We ran LDA+U on CaPbHfTiO6 [I-4] (remark: doubtful: it includes the strain energy of another functional's geometry) and found that its energy of mixing ΔE_mix (reference states: CaPbTi2O6 and CaPbHf2O6, both in space group I-42m) is 1.645 meV/atom.